[PBEsol] ordered Ga0.5Al0.5Sb0.5As0.5 (R3m), Si substituting for Sb, substituted fraction x = 1/7: substitution energy = 0.59 eV
[PBE] ordered Zr0.25Hf0.75O2 (P2/m), N substituting for O (site 3 of 4), substituted fraction x = 1/16: substitution energy = 5.38 eV
[r2SCAN] ordered Hf0.5Ti0.5Se2, Sb substituting for Hf in a sheet, substituted fraction x = 1/6: substitution energy = 4.33 eV
[r2SCAN] TaRu2Al (P4/mmm), Nb substituting for Ta, 1 in 8 (remark: doubtful: it includes the strain energy of another functional's geometry): substitution energy = 0.36 eV